According to DFT (r2SCAN), TaWTcC<sub>2</sub>N (Pmm2) has a net magnetic moment of 0.00 μB per atom.
According to DFT (r2SCAN), Zn<sub>2</sub>GaAlAs<sub>2</sub>S<sub>2</sub> (Pm) has a net magnetic moment of 0.00 μB per atom.
According to DFT (r2SCAN), Ca7Ta16TeO48 (Cm) has a net magnetic moment of 0.00 μB per atom.
According to hybrid DFT (HSE06), LaBi<sub>11</sub>AuTa<sub>3</sub>O<sub>28</sub> (P1) has a net magnetic moment of 0.00 μB per atom.
At the DFT (r2SCAN) level, Ca<sub>2</sub>Ta<sub>8</sub>C<sub>9</sub> (R-3m) shows a net magnetic moment of 0.00 μB per atom.
At the r2SCAN+rVV10 level, Ag12Ti5SnS18 (C2221) shows a net magnetic moment of 0.00 μB per atom.
At the hybrid DFT (HSE06) level, MgZnGaS3Cl (Pm) shows a net magnetic moment of 0.00 μB per atom.
According to r2SCAN+rVV10, Li7CaBi (P3m1) has a net magnetic moment of 0.00 μB per atom.
At the r2SCAN+rVV10 level, delafossite CuAlO2 (R-3m) shows a net magnetic moment of 0.00 μB per atom.
At the hybrid DFT (HSE06) level, CdBeO<sub>2</sub> (Pna2<sub>1</sub>) shows a net magnetic moment of 0.00 μB per atom.
At the hybrid DFT (HSE06) level, Ti<sub>5</sub>O(AsO<sub>4</sub>)<sub>6</sub> (P-31c) shows a net magnetic moment of 0.00 μB per atom.
According to DFT (r2SCAN), C2AS (P2<sub>1</sub>) has a net magnetic moment of 0.00 μB per atom.
At the DFT (r2SCAN) level, C15 TiFe<sub>2</sub> (Fd-3m) shows a net magnetic moment of 1.13 μB per atom.
According to hybrid DFT (HSE06), orthorhombic tin tungstate has a net magnetic moment of 0.00 μB per atom.
According to r2SCAN+rVV10, Pb<sub>2</sub>(BF<sub>4</sub>)F<sub>3</sub> (R-3m) has a net magnetic moment of 0.00 μB per atom.
At the r2SCANh level, Sr<sub>2</sub>TeS (R-3m) shows a net magnetic moment of 0.00 μB per atom.